{"compound": "MoW4Nb3", "space_group": "P4mm", "system": "(110) surface, 6.7 Å film", "method": "PBEsol", "work function [eV]": 4.75}